{"formula": "CoSrGe2 (11-20)", "sg": "R-3m", "case": "4.0 Å film", "xc": "r²SCAN", "remark": "doubtful", "spin polarisation in the vicinity of the Fermi level [%]": -2.58}